First-principles data

1. NiK2F6 in Fm-3m, No. 225: PBE net magnetization 0.00 Bohr magnetons per atom